Calculated properties

[r2SCAN+rVV10] LiSn2O3(OH)3 (Cm, no. 8): calculated band gap = 3.70 eV